Relaxed structures from a DFT study of an O vacancy near the interface of amorphous Al2O3 on β-Ga2O3(-201)

They can include metastable forms and reference structures, such as a clean host or a free molecule. Learned potentials proposed many of the starting structures, and made any amorphous part.

A periodic cell (Al48Ga60O161), relaxed in r2SCAN:
269
Lattice="10.5862 0 0 0.3246 10.5813 0 0 0 25.3893" pbc="T T T"
Al 0.457 9.944 0.023
Ga 5.964 8.689 0.115
Ga 3.673 6.668 0.209
Ga 9.874 2.263 0.347
Ga 7.822 0.151 0.411
Ga 1.688 4.244 0.449
O 3.375 4.866 0.829
O 5.443 6.947 0.781
O 7.599 9.083 1.033
O 0.983 2.678 1.09
O 0.396 5.525 1.076
O 4.765 9.958 1.105
O 9.585 0.473 1.179
O 3.881 1.919 1.24
O 6.204 4.024 1.161
O 8.386 6.14 1.162
O 6.646 1.437 1.267
O 2.608 7.698 1.284
O 10.486 8.497 1.308
O 1.846 10.434 1.314
O 8.813 3.388 1.417
Ga 6.452 5.888 2.015
Ga 4.339 3.765 2.087
Ga 2.076 1.604 2.231
Ga 1.038 7.189 2.243
Ga 8.687 8.028 2.179
Ga 3.214 9.279 2.161
Ga 5.071 0.792 2.416
Ga 7.269 2.898 2.481
Ga 9.381 4.948 2.477
Ga 10.84 10.113 2.626
O 4.941 5.31 3.131
O 2.765 3.21 3.168
O 7.119 7.361 3.153
O 3.317 0.385 3.297
O 5.505 2.525 3.337
O 9.894 6.716 3.259
O 7.667 4.637 3.361
O 2.072 6.032 3.43
O 4.285 8.189 3.419
O 1.487 8.832 3.406
O 0.628 1.077 3.489
O 9.257 9.445 3.455
O 6.453 10.255 3.515
O 8.324 1.765 3.603
O 10.522 3.931 3.573
Ga 3.784 6.495 3.956
Ga 5.987 8.533 4.014
Ga 10.009 2.265 4.148
Ga 1.661 4.358 4.071
Ga 7.794 0.099 4.155
Ga 9.758 6.878 5.13
Ga 3.196 0.515 5.154
Ga 5.38 2.643 5.195
Ga 7.564 4.764 5.208
Ga 1.384 8.949 5.246
O 4.895 0.954 5.722
O 9.268 5.204 5.731
O 0.853 7.274 5.744
O 7.076 3.078 5.757
O 3.07 9.427 5.753
O 4.227 3.836 5.945
O 1.498 4.483 5.938
O 6.412 5.956 5.947
O 3.67 6.599 5.867
O 8.61 8.051 5.945
O 5.863 8.701 5.9
O 7.687 0.255 5.998
O 2.066 1.71 5.965
O 9.876 2.386 5.998
O 10.795 10.161 5.978
Ga 4.856 5.375 6.945
Ga 4.103 8.342 6.941
Ga 0.507 1.128 6.981
Ga 8.107 2.021 7.014
Ga 2.684 3.245 6.975
Ga 10.294 4.137 6.986
Ga 1.905 6.225 6.956
Ga 7.057 7.482 6.956
Ga 9.237 9.582 6.981
Ga 6.257 10.477 6.974
O 9.32 0.768 7.999
O 6.547 1.439 8.012
O 0.925 2.893 7.996
O 8.738 3.563 8.017
O 3.11 5.014 7.992
O 0.357 5.65 8.008
O 5.282 7.112 7.98
O 2.534 7.769 7.958
O 7.463 9.22 7.986
O 4.721 9.879 7.983
O 1.546 0.056 8.212
O 3.724 2.185 8.213
O 5.894 4.315 8.217
O 8.09 6.417 8.211
O 10.274 8.517 8.216
Ga 3.244 0.496 8.759
Ga 5.404 2.642 8.796
Ga 7.582 4.754 8.8
Ga 9.784 6.84 8.788
Ga 1.388 8.951 8.768
Ga 5.182 7.224 9.847
Ga 7.354 9.344 9.846
Ga 9.2 0.896 9.852
Ga 0.799 3.026 9.853
Ga 2.982 5.136 9.86
O 0.311 1.339 10.398
O 2.496 3.455 10.421
O 4.672 5.563 10.449
O 6.872 7.667 10.418
O 9.042 9.795 10.411
O 3.128 0.613 10.619
O 8.033 2.096 10.611
O 10.231 4.223 10.635
O 4.011 8.398 10.63
O 1.267 9.072 10.626
O 6.188 10.55 10.6
O 5.281 2.768 10.666
O 7.481 4.881 10.667
O 1.835 6.318 10.677
O 9.677 6.977 10.655
Ga 1.361 0.254 11.607
Ga 6.485 1.506 11.627
Ga 8.668 3.64 11.637
Ga 10.092 8.719 11.648
Ga 4.649 9.95 11.614
Ga 3.534 2.399 11.677
Ga 5.687 4.515 11.726
Ga 0.263 5.751 11.689
Ga 7.898 6.613 11.705
Ga 2.464 7.843 11.678
O 1.983 1.785 12.626
O 10.714 10.265 12.619
O 4.745 1.144 12.693
O 6.928 3.272 12.709
O 4.116 3.947 12.737
O 6.33 6.05 12.694
O 8.539 8.156 12.664
O 2.889 9.588 12.654
O 7.513 0.427 12.833
O 9.71 2.55 12.804
O 9.129 5.407 12.768
O 0.701 7.535 12.771
O 5.682 8.874 12.836
O 1.295 4.668 12.885
O 3.455 6.81 13.016
Ga 9.218 0.872 13.335
Ga 0.811 2.974 13.371
Ga 7.368 9.325 13.412
Ga 2.93 5.134 13.549
Ga 5.177 7.23 13.499
Al 2.812 9.725 14.417
Al 4.7 1.166 14.485
Al 6.931 3.365 14.498
Al 9.151 5.482 14.598
Al 0.569 7.679 14.58
O 4.472 10.126 14.93
O 6.305 1.764 15.002
O 8.567 3.838 15.009
O 1.304 0.231 15.114
O 0.207 6.009 15.073
O 2.181 8.243 15.147
O 9.083 0.972 15.172
O 3.532 2.284 15.249
O 0.742 2.898 15.198
O 5.752 4.548 15.166
O 8.038 6.652 15.35
O 5.347 7.329 15.342
O 7.266 9.472 15.253
O 2.839 4.948 15.428
O 9.994 8.767 15.391
Al 4.215 3.853 15.869
Al 1.866 1.695 15.951
Al 6.486 6.071 16.049
Al 7.318 0.659 16.108
Al 9.636 2.734 16.173
Al 5.572 9.03 16.168
Al 10.492 10.364 16.181
Al 8.483 8.263 16.434
Al 1.252 5.252 16.467
O 10.265 4.289 17.032
Al 2.344 8.367 16.955
O 5.675 0.122 17.057
O 0.13 1.411 17.1
O 8.047 2.227 17.086
O 8.731 10.187 17.227
O 1.468 6.877 17.31
O 6.739 8.013 17.318
O 3.96 9.077 17.254
O 1.047 9.512 17.45
O 2.628 1.074 17.506
O 4.604 3.702 17.521
O 7.056 5.123 17.468
O 9.335 7.215 17.71
Al 4.115 0.171 17.901
O 1.904 4.362 18.032
Al 1.099 0.486 18.276
Al 7.416 3.421 18.294
Al 8.43 5.806 18.439
Al 0.174 4.172 18.73
Al 3.517 4.214 18.728
Al 0.333 7.505 18.689
Al 7.772 0.52 18.798
O 6.616 1.973 19.126
Al 6.657 8.204 19.103
O 10.681 5.824 19.548
O 4.378 0.473 19.645
O 2.103 7.969 19.607
O 4.099 5.591 19.681
O 7.549 6.758 19.699
O 4.945 8.337 19.712
O 7.532 9.613 19.681
O 1.154 0.219 19.944
O 9.1 0.708 19.891
O 0.486 2.863 19.874
O 10.299 8.641 19.923
O 3.477 2.971 20.018
Al 3.588 7.216 20.131
Al 5.195 2.141 20.253
Al 1.231 9.16 20.84
Al 4.439 9.736 20.775
Al 10.493 1.312 20.885
Al 1.947 3.049 20.865
Al 9.041 9.622 20.866
O 5.824 3.754 20.977
Al 5.005 5.319 21.32
Al 0.304 5.825 21.302
Al 7.983 6.498 21.392
O 1.641 4.659 21.679
O 2.924 9.456 21.749
O 4.071 6.892 21.815
O 9.232 5.252 21.855
O 8.637 8.043 21.919
O 10.593 10.268 21.914
O 5.396 1.504 21.951
O 1.566 1.812 21.987
O 6.39 6.267 22.05
O 0.9 7.326 21.992
O 5.543 9.341 22.086
O 9.484 2.225 22.24
O 8.136 10.565 22.315
Al 6.151 0.102 22.74
Al 5.605 3.16 22.756
O 4.277 4.425 22.759
Al 5.478 7.661 22.819
Al 8.887 3.752 22.901
Al 9.258 0.658 23.21
Al 2.637 4.773 23.172
O 7.189 3.723 23.499
Al 3.104 9.425 23.544
Al 1.735 1.726 23.703
Al 0.976 7.382 23.723
Al 8.62 8.297 23.669
O 6.913 7.966 23.991
O 3.054 0.539 24.113
O 2.059 3.419 24.161
O 2.191 6.146 24.22
O 9.864 7.051 24.241
O 4.268 8.178 24.192
O 1.524 8.965 24.25
O 0.229 1.036 24.37
O 5.268 2.429 24.403
O 9.751 4.15 24.418
O 9.407 9.735 24.398
O 6.201 10.512 24.5
O 8.252 1.681 24.68
Al 4.492 0.982 25.146
Al 6.817 2.893 25.143
Al 9.583 5.667 25.296

A periodic cell (Al48Ga60O161, charge +1, net moment 1 μB), relaxed in r2SCAN:
269
Lattice="10.5862 0 0 0.3246 10.5813 0 0 0 25.3893" pbc="T T T"
Al 0.448 9.901 0.029
Ga 5.962 8.649 0.106
Ga 3.672 6.633 0.229
Ga 7.808 0.12 0.412
Ga 9.866 2.212 0.368
Ga 1.681 4.21 0.468
O 3.375 4.832 0.807
O 5.442 6.918 0.765
O 7.599 9.042 1.005
O 0.98 2.633 1.07
O 0.398 5.498 1.06
O 4.763 9.937 1.087
O 9.571 0.438 1.167
O 6.645 1.418 1.244
O 3.879 1.893 1.236
O 6.196 4.003 1.155
O 8.387 6.119 1.152
O 2.6 7.684 1.266
O 10.484 8.472 1.29
O 1.837 10.409 1.306
O 8.792 3.37 1.377
Ga 6.449 5.868 2.022
Ga 4.337 3.745 2.09
Ga 2.074 1.58 2.238
Ga 1.037 7.174 2.247
Ga 8.683 8.006 2.18
Ga 3.209 9.259 2.163
Ga 5.062 0.775 2.426
Ga 7.264 2.882 2.485
Ga 9.374 4.934 2.473
Ga 10.838 10.095 2.63
O 2.751 3.2 3.148
O 4.932 5.295 3.121
O 7.113 7.345 3.144
O 3.313 0.366 3.296
O 5.503 2.508 3.332
O 9.894 6.703 3.25
O 7.664 4.622 3.351
O 2.072 6.016 3.42
O 4.284 8.171 3.408
O 1.487 8.815 3.401
O 9.251 9.43 3.441
O 0.621 1.062 3.482
O 6.456 10.237 3.5
O 8.327 1.749 3.589
O 10.519 3.911 3.553
Ga 3.782 6.481 3.965
Ga 5.983 8.518 4.019
Ga 1.654 4.347 4.074
Ga 7.792 0.086 4.158
Ga 10.007 2.252 4.157
Ga 9.757 6.876 5.127
Ga 3.197 0.512 5.158
Ga 5.382 2.642 5.196
Ga 7.565 4.764 5.205
Ga 1.386 8.946 5.245
O 4.897 0.953 5.723
O 9.27 5.201 5.73
O 0.851 7.273 5.747
O 7.079 3.078 5.757
O 3.069 9.425 5.759
O 4.229 3.837 5.945
O 1.494 4.482 5.94
O 6.413 5.959 5.945
O 3.667 6.601 5.873
O 8.611 8.053 5.944
O 5.861 8.705 5.903
O 7.689 0.259 5.999
O 2.068 1.711 5.967
O 9.877 2.388 6.004
O 10.799 10.162 5.977
Ga 4.859 5.38 6.941
Ga 0.511 1.129 6.981
Ga 8.11 2.026 7.017
Ga 2.686 3.248 6.972
Ga 10.297 4.142 6.993
Ga 1.905 6.231 6.959
Ga 7.058 7.487 6.952
Ga 4.103 8.349 6.951
Ga 9.239 9.584 6.976
Ga 6.257 10.482 6.979
O 9.327 0.772 8.004
O 6.553 1.443 8.025
O 0.932 2.9 8.008
O 8.744 3.566 8.032
O 3.114 5.02 7.995
O 0.361 5.654 8.025
O 5.284 7.121 7.986
O 2.534 7.771 7.978
O 7.466 9.228 7.989
O 4.72 9.89 8
O 1.538 0.074 8.239
O 3.717 2.206 8.239
O 5.889 4.335 8.237
O 8.083 6.435 8.231
O 10.265 8.534 8.239
Ga 3.241 0.512 8.768
Ga 5.408 2.652 8.795
Ga 7.586 4.764 8.8
Ga 9.784 6.85 8.79
Ga 1.386 8.962 8.772
Ga 9.218 0.907 9.846
Ga 2.996 5.162 9.849
Ga 5.184 7.253 9.844
Ga 7.359 9.364 9.838
Ga 0.819 3.049 9.858
O 0.309 1.378 10.449
O 2.5 3.499 10.479
O 4.67 5.601 10.492
O 6.865 7.7 10.457
O 9.034 9.825 10.453
O 3.116 0.663 10.647
O 4.017 8.439 10.641
O 1.257 9.097 10.647
O 6.202 10.57 10.624
O 8.074 2.104 10.657
O 5.303 2.795 10.683
O 10.259 4.238 10.68
O 7.503 4.898 10.686
O 1.858 6.327 10.725
O 9.678 6.992 10.675
Ga 1.356 0.305 11.635
Ga 6.503 1.524 11.618
Ga 8.705 3.648 11.645
Ga 4.649 9.986 11.609
Ga 3.535 2.418 11.686
Ga 5.733 4.533 11.702
Ga 0.278 5.771 11.697
Ga 7.912 6.635 11.701
Ga 2.467 7.892 11.664
Ga 10.095 8.743 11.651
O 4.737 1.169 12.699
O 1.986 1.836 12.727
O 6.975 3.296 12.726
O 6.358 6.061 12.731
O 8.553 8.165 12.707
O 2.871 9.643 12.67
O 10.721 10.281 12.675
O 4.187 3.945 12.797
O 9.153 5.43 12.809
O 0.691 7.547 12.794
O 7.505 0.48 12.896
O 9.728 2.608 12.914
O 5.666 8.931 12.877
O 1.295 4.721 12.982
O 3.461 6.889 13.027
Ga 9.228 0.909 13.351
Ga 2.991 5.183 13.428
Ga 7.371 9.355 13.386
Ga 0.821 3.03 13.504
Ga 5.197 7.262 13.482
Al 2.752 9.826 14.412
Al 4.652 1.201 14.464
Al 6.981 3.377 14.484
Al 9.181 5.498 14.598
Al 0.547 7.735 14.563
O 6.24 1.812 15.018
O 4.414 10.184 14.967
O 8.589 3.881 15.105
O 1.255 0.355 15.162
O 9.05 1.031 15.215
O 5.854 4.567 15.248
O 0.233 6.038 15.175
O 2.138 8.333 15.152
O 3.505 2.334 15.292
O 5.351 7.348 15.346
O 7.246 9.475 15.259
O 0.726 3.141 15.426
O 3.022 5.058 15.379
O 8.095 6.639 15.436
O 9.985 8.829 15.379
Al 4.291 3.869 15.763
Al 1.832 1.803 16.027
Al 7.27 0.636 16.074
Al 6.512 6.159 16.116
Al 5.544 9.045 16.143
Al 10.476 10.422 16.181
Al 9.473 2.766 16.333
Al 1.527 5.404 16.311
Al 8.511 8.32 16.417
Al 2.351 8.436 16.938
O 7.811 2.228 17.049
O 5.657 0.103 17.073
O 0.046 1.477 17.186
O 8.703 10.198 17.224
O 1.604 6.887 17.326
O 6.763 7.907 17.305
O 3.961 9.085 17.266
O 2.597 1.112 17.548
O 4.764 3.618 17.494
O 7.074 5.033 17.548
O 1.035 9.547 17.452
O 9.655 4.28 17.626
O 9.456 7.266 17.643
Al 6.586 3.276 17.847
O 1.941 4.297 17.805
Al 4.085 0.156 17.914
Al 8.607 5.792 18.167
Al 1.054 0.511 18.312
Al 3.538 4.139 18.677
Al 0.4 4.182 18.746
Al 0.404 7.536 18.701
Al 7.718 0.499 18.797
O 6.452 1.944 19.069
Al 6.718 8.087 19.1
O 10.739 5.79 19.527
O 4.075 5.532 19.59
O 7.73 6.608 19.584
O 2.112 7.96 19.603
O 4.332 0.411 19.663
O 4.99 8.246 19.683
O 7.541 9.543 19.651
O 9.06 0.723 19.872
O 0.544 2.871 19.867
O 10.311 8.632 19.92
O 1.132 0.21 19.967
O 3.438 2.921 19.95
Al 3.595 7.164 20.085
Al 5.131 2.066 20.3
Al 4.446 9.646 20.767
Al 10.473 1.276 20.909
Al 1.965 3.008 20.922
O 5.783 3.697 20.942
Al 1.23 9.139 20.877
Al 9.035 9.596 20.869
Al 5 5.271 21.303
Al 0.325 5.797 21.31
Al 8.025 6.455 21.332
O 1.67 4.636 21.673
O 2.932 9.409 21.745
O 9.245 5.184 21.777
O 4.069 6.825 21.761
O 6.402 6.253 21.927
O 8.634 8.005 21.89
O 10.573 10.241 21.905
O 5.374 1.459 21.965
O 1.564 1.769 22.01
O 0.899 7.31 21.98
O 5.571 9.286 22.051
O 9.48 2.197 22.22
O 8.126 10.545 22.284
Al 6.147 0.052 22.742
O 4.278 4.384 22.74
Al 5.603 3.117 22.775
Al 5.488 7.617 22.798
Al 8.886 3.716 22.904
Al 9.238 0.632 23.229
Al 2.647 4.747 23.198
O 7.184 3.698 23.477
Al 3.107 9.394 23.554
Al 1.732 1.692 23.739
Al 0.978 7.356 23.724
Al 8.616 8.248 23.659
O 6.91 7.901 23.962
O 3.06 0.507 24.112
O 4.275 8.14 24.15
O 2.058 3.391 24.16
O 2.199 6.133 24.2
O 9.863 7.01 24.209
O 1.517 8.944 24.232
O 0.215 0.999 24.362
O 5.279 2.387 24.403
O 9.755 4.146 24.383
O 9.395 9.695 24.374
O 6.2 10.462 24.487
O 8.25 1.645 24.653
Al 4.497 0.938 25.163
Al 6.821 2.862 25.163
Al 9.583 5.639 25.294

A periodic cell (Al48Ga60O161, charge +2), relaxed in r2SCAN:
269
Lattice="10.5862 0 0 0.3246 10.5813 0 0 0 25.3893" pbc="T T T"
Al 0.445 9.909 0.024
Ga 5.962 8.655 0.103
Ga 3.669 6.644 0.221
Ga 7.808 0.126 0.41
Ga 9.865 2.223 0.363
Ga 1.678 4.22 0.458
O 3.369 4.843 0.813
O 5.438 6.928 0.772
O 7.594 9.051 1.013
O 0.978 2.647 1.075
O 0.392 5.506 1.066
O 4.76 9.943 1.091
O 9.57 0.446 1.169
O 3.876 1.902 1.237
O 6.195 4.01 1.157
O 8.383 6.127 1.157
O 6.642 1.423 1.251
O 2.6 7.688 1.272
O 10.48 8.478 1.295
O 1.835 10.417 1.309
O 8.798 3.375 1.391
Ga 6.448 5.876 2.019
Ga 4.333 3.753 2.086
Ga 2.072 1.589 2.235
Ga 1.034 7.179 2.242
Ga 8.681 8.013 2.178
Ga 3.208 9.267 2.158
Ga 5.062 0.782 2.42
Ga 7.263 2.889 2.481
Ga 9.375 4.939 2.471
Ga 10.836 10.103 2.626
O 4.931 5.301 3.127
O 2.754 3.204 3.16
O 7.112 7.351 3.152
O 3.312 0.375 3.297
O 5.502 2.516 3.334
O 9.891 6.709 3.254
O 7.664 4.629 3.354
O 2.067 6.026 3.429
O 4.279 8.182 3.417
O 1.483 8.823 3.402
O 9.251 9.437 3.448
O 0.62 1.068 3.487
O 6.451 10.248 3.51
O 8.321 1.76 3.599
O 10.515 3.922 3.565
Ga 3.779 6.49 3.956
Ga 5.981 8.527 4.012
Ga 1.652 4.353 4.069
Ga 7.791 0.094 4.153
Ga 10.005 2.259 4.15
Ga 9.756 6.882 5.124
Ga 3.196 0.518 5.153
Ga 5.381 2.648 5.191
Ga 7.564 4.77 5.202
Ga 1.384 8.952 5.241
O 4.892 0.963 5.729
O 9.266 5.211 5.737
O 7.074 3.088 5.763
O 0.846 7.282 5.752
O 3.064 9.435 5.764
O 1.495 4.488 5.94
O 3.666 6.606 5.871
O 8.612 8.056 5.948
O 5.859 8.71 5.903
O 7.687 0.264 5.998
O 2.069 1.715 5.972
O 9.877 2.394 6.003
O 4.231 3.84 5.951
O 6.414 5.962 5.951
O 10.799 10.166 5.982
Ga 4.858 5.386 6.937
Ga 7.056 7.493 6.949
Ga 4.101 8.354 6.944
Ga 0.509 1.135 6.977
Ga 8.109 2.031 7.011
Ga 2.684 3.254 6.969
Ga 10.297 4.147 6.986
Ga 1.904 6.237 6.952
Ga 9.237 9.59 6.972
Ga 6.255 10.488 6.972
O 9.324 0.78 8.001
O 6.553 1.448 8.024
O 0.931 2.908 8.006
O 8.744 3.571 8.03
O 3.112 5.027 7.994
O 0.361 5.659 8.023
O 5.28 7.127 7.984
O 2.534 7.776 7.976
O 7.463 9.234 7.986
O 4.72 9.895 7.998
O 1.535 0.08 8.237
O 3.715 2.212 8.238
O 5.888 4.341 8.237
O 8.081 6.441 8.229
O 10.263 8.54 8.236
Ga 3.239 0.517 8.757
Ga 5.407 2.658 8.785
Ga 7.585 4.77 8.79
Ga 9.783 6.856 8.78
Ga 1.384 8.968 8.761
Ga 9.214 0.913 9.841
Ga 2.994 5.166 9.844
Ga 5.182 7.259 9.839
Ga 7.356 9.37 9.833
Ga 0.816 3.053 9.853
O 0.307 1.382 10.437
O 6.862 7.705 10.445
O 9.031 9.83 10.441
O 2.498 3.504 10.466
O 4.669 5.606 10.48
O 3.115 0.666 10.635
O 8.07 2.11 10.647
O 4.015 8.443 10.633
O 1.256 9.1 10.635
O 6.199 10.576 10.614
O 5.302 2.799 10.672
O 10.257 4.242 10.669
O 7.502 4.902 10.674
O 1.857 6.331 10.715
O 9.678 6.995 10.663
Ga 1.353 0.309 11.624
Ga 6.501 1.53 11.612
Ga 8.703 3.653 11.639
Ga 10.092 8.748 11.639
Ga 4.646 9.991 11.603
Ga 3.533 2.423 11.674
Ga 5.731 4.538 11.692
Ga 0.276 5.776 11.689
Ga 7.91 6.64 11.69
Ga 2.464 7.897 11.657
O 4.733 1.176 12.685
O 1.981 1.845 12.705
O 6.972 3.303 12.715
O 6.353 6.068 12.712
O 8.548 8.172 12.688
O 2.867 9.648 12.657
O 10.716 10.288 12.655
O 4.181 3.955 12.773
O 9.152 5.435 12.792
O 0.69 7.552 12.781
O 7.507 0.481 12.878
O 9.729 2.608 12.896
O 5.668 8.933 12.861
O 1.297 4.721 12.964
O 3.463 6.89 13.012
Ga 9.226 0.912 13.346
Ga 2.988 5.188 13.42
Ga 7.37 9.36 13.381
Ga 0.818 3.034 13.494
Ga 5.197 7.268 13.474
Al 2.75 9.831 14.403
Al 4.65 1.205 14.455
Al 6.979 3.381 14.477
Al 9.179 5.505 14.586
Al 0.546 7.742 14.556
O 4.414 10.185 14.947
O 6.239 1.815 14.997
O 1.254 0.366 15.14
O 8.591 3.887 15.085
O 2.136 8.339 15.14
O 9.047 1.035 15.202
O 5.85 4.574 15.233
O 0.234 6.041 15.156
O 7.243 9.481 15.247
O 3.503 2.342 15.275
O 5.352 7.352 15.331
O 0.728 3.146 15.403
O 3.019 5.061 15.359
O 8.092 6.648 15.415
O 9.981 8.836 15.364
Al 4.29 3.873 15.757
Al 1.827 1.807 16.018
Al 7.264 0.645 16.069
Al 6.516 6.167 16.11
Al 5.54 9.051 16.136
Al 10.471 10.43 16.174
Al 9.467 2.777 16.325
Al 1.525 5.411 16.3
Al 8.509 8.326 16.41
Al 2.346 8.444 16.932
O 7.802 2.244 17.023
O 5.651 0.111 17.056
O 0.047 1.489 17.169
O 8.698 10.207 17.215
O 1.598 6.893 17.312
O 6.758 7.908 17.293
O 3.959 9.091 17.253
O 1.033 9.561 17.437
O 2.595 1.118 17.537
O 4.763 3.627 17.484
O 7.077 5.04 17.534
O 9.659 4.284 17.609
O 9.452 7.27 17.631
Al 6.585 3.283 17.841
O 1.942 4.302 17.788
Al 4.082 0.161 17.909
Al 8.61 5.796 18.166
Al 1.05 0.523 18.305
Al 3.536 4.143 18.671
Al 0.4 4.183 18.734
Al 0.4 7.536 18.697
Al 7.715 0.496 18.8
O 6.453 1.946 19.058
Al 6.713 8.085 19.095
O 10.729 5.789 19.516
O 4.071 5.537 19.582
O 7.728 6.608 19.578
O 2.107 7.96 19.591
O 7.537 9.542 19.646
O 4.333 0.413 19.656
O 4.986 8.249 19.678
O 9.058 0.725 19.87
O 0.546 2.871 19.853
O 3.437 2.922 19.94
O 10.307 8.634 19.913
O 1.129 0.212 19.959
Al 3.59 7.168 20.082
Al 5.131 2.069 20.294
Al 4.444 9.649 20.763
Al 10.471 1.277 20.906
Al 1.963 3.009 20.913
O 5.78 3.7 20.934
Al 1.228 9.142 20.87
Al 9.033 9.595 20.867
Al 4.997 5.274 21.297
Al 0.321 5.798 21.302
Al 8.022 6.456 21.329
O 1.666 4.638 21.664
O 2.928 9.409 21.739
O 9.242 5.186 21.776
O 4.064 6.827 21.757
O 6.399 6.257 21.923
O 8.631 8.007 21.886
O 10.571 10.243 21.902
O 5.373 1.462 21.961
O 1.559 1.771 22.003
O 0.897 7.309 21.974
O 5.564 9.289 22.052
O 9.478 2.2 22.218
O 8.123 10.544 22.285
Al 6.143 0.054 22.741
O 4.274 4.386 22.734
Al 5.599 3.121 22.769
Al 5.485 7.618 22.794
Al 8.883 3.72 22.903
Al 9.235 0.635 23.225
Al 2.644 4.751 23.189
O 7.179 3.702 23.474
Al 3.103 9.396 23.548
Al 1.729 1.696 23.732
Al 0.973 7.359 23.717
Al 8.613 8.254 23.654
O 6.907 7.906 23.962
O 3.054 0.509 24.109
O 2.054 3.396 24.156
O 2.192 6.133 24.201
O 9.859 7.016 24.209
O 4.268 8.138 24.151
O 1.514 8.946 24.232
O 0.212 1.006 24.362
O 5.272 2.392 24.4
O 9.748 4.148 24.39
O 9.39 9.701 24.377
O 6.195 10.467 24.489
O 8.246 1.654 24.658
Al 4.49 0.945 25.158
Al 6.814 2.869 25.155
Al 9.577 5.648 25.293
